compound; space group; case; method; remark; surface energy γ [J/m^2]
Sc2Mn2CSi2; I4/mmm, no. 139; (100) facet, 3.8 Å film; PET-OMat-S (machine-learned potential); -; 1.65
La3Zn2Sn2 intermetallic; Immm, no. 71; (100) facet, 8.9 Å film; MACE-MPA-0 (machine-learned potential); -; 0.87
AgCu9 intermetallic; P4/m, no. 83; (110) facet, 12.2 Å film; r2SCAN; -; 1.82
NiCuZnAl intermetallic; F-43m, no. 216; (110) facet, 8.2 Å film; PBEsol; -; 1.57
FeCoSb4; P2/m; (110) surface, 8.4 Å film; LDA; doubtful: it includes the strain energy of another functional's geometry; 1.12
HfV6Sn6 intermetallic; P6/mmm, no. 191; (10-11) facet, 8.3 Å film; r²SCAN+rVV10+SOC; doubtful: it includes the strain energy of another functional's geometry; 1.72
Ti3ZnAl; Cmcm; (110) surface, 7.6 Å film; vdW-DF-cx; doubtful: it includes the strain energy of another functional's geometry; 2.21
AuCu I; -; (101) facet, 6.6 Å film; r²SCAN+SOC; doubtful: it includes the strain energy of another functional's geometry; 1.17
hafnium iridium gallium germanide Hf3Ir3GaGe2; P-62m, no. 189; (10-10) facet, 22.5 Å film; r²SCAN+D3(BJ)-ATM; doubtful: it includes the strain energy of another functional's geometry; 2.82
CaC2-type barium peroxide; -; (100) facet, 20.8 Å film; PET-OMat-S (machine-learned potential); -; 0.83
BaIr; P63/mmc; (11-20) surface, 7.9 Å film; WC; doubtful: it includes the strain energy of another functional's geometry; 1.03
uranium bismuth oxide UBi2O6; P-3m1, no. 164; (11-20) facet, 7.7 Å film; CHGNet 0.3.0 (machine-learned potential); -; 0.33
V5Cu intermetallic; Cmmm, no. 65; (010) facet, 12.0 Å film; HSE06; doubtful: it includes the strain energy of another functional's geometry; 3.25
silver tin manganese telluride AgSnMnTe3; P2_1/m, no. 11; (001) facet, 9.3 Å film; r2SCAN; doubtful: it includes the strain energy of another functional's geometry; 0.05
wurtzite aluminum arsenide; P6_3mc, no. 186; (11-20) facet, 14.0 Å film; PBEsol; -; 0.74
Cs2MoOBr5; I4mm, no. 107; (100) facet, 3.7 Å film; PET-OMat-S+D3(BJ) (machine-learned potential); -; 0.16
hafnium niobium vanadium nitride HfNb2VN4; P3m1, no. 156; (11-20) facet, 4.4 Å film; r2SCAN; -; 2.49
Zr2V3Ru intermetallic; P6_3/mmc, no. 194; (10-10) facet, 13.6 Å film; PBEsol; -; 2.48
Zn5SSe2Te2; Cm, no. 8; (010) facet, 4.1 Å film; HSE06; -; 0.23
lanthanum ruthenium cobalt boride LaRuCoB2; I-4m2, no. 119; (100) facet, 5.6 Å film; r2SCAN; -; 2.31
lanthanum tungsten nitride La2WN4; Fddd, no. 70; (010) facet, 8.0 Å film; HISS; doubtful: it includes the strain energy of another functional's geometry; 1.50
CdAlSbS; R3m; (11-20) surface, 10.6 Å film; N12; doubtful: it includes the strain energy of another functional's geometry; 0.37
RhCo intermetallic; P4mm, no. 99; (110) facet, 5.5 Å film; PET-OMat-S (machine-learned potential); -; 2.34
Hf8Al; I4/mmm; (001) surface, 4.3 Å film; optB88-vdW; doubtful: it includes the strain energy of another functional's geometry; 1.76
YCo2BGe; I4mm, no. 107; (100) facet, 3.7 Å film; HSE06; doubtful: it includes the strain energy of another functional's geometry; 2.24
ordered CdSe0.2Te0.8; I-4m2, no. 119; (100) facet, 6.8 Å film; PBEsol+D3; doubtful: it includes the strain energy of another functional's geometry; 0.45
Y3CuZn2 intermetallic; P4/mmm, no. 123; (110) facet, 9.8 Å film; r²SCAN+SOC; doubtful: it includes the strain energy of another functional's geometry; 1.14
Ti4Pd4Au3; I4/mmm; (101) surface, 9.9 Å film; PET-OMat-S (machine-learned potential); -; 1.93
scandium bismuth selenide ScBi3Se6; P2_1/m, no. 11; (010) facet, 8.0 Å film; HSE06; doubtful: it includes the strain energy of another functional's geometry; 0.25
CoPdNi2; R3m; (11-20) surface, 7.7 Å film; EAM (force field); -; 1.84
PbSbO2I; P21/m; (010) surface, 10.6 Å film; r2SCAN; doubtful: it includes the strain energy of another functional's geometry; 0.30
Hf2RuRh intermetallic; P4/mmm, no. 123; (110) facet, 4.5 Å film; MACE-MPA-0 (machine-learned potential); -; 1.71